{"formula": "β-Si₃N₄", "case": "Hf_Si–Mg_Si complex, total magnetic moment 1 μB for q = +1 and 0 μB for q = 0, metastable configuration at q = 0", "xc": "DFT (r2SCAN)", "remark": "one charge would lose its carrier to a band; depends on the cell's size; such values missed their lab check", "Franck–Condon energy E_FC in final charge state +1, from the ground-state geometry of initial charge state 0 [eV]": 0.25, "dimensionless Huang–Rhys coupling constant S for the defect relaxing in charge state +1 from its charge 0 geometry": 2.6, "ħΩ (charge +1, +1/0 configuration coordinate) [meV]": 46, "Franck–Condon energy E_FC in final charge state 0, from the ground-state geometry of initial charge state +1 [eV]": 0.28, "dimensionless Huang–Rhys coupling constant S for the defect relaxing in charge state 0 from its charge +1 geometry": 2.9, "ħΩ (charge 0, +1/0 configuration coordinate) [meV]": 61}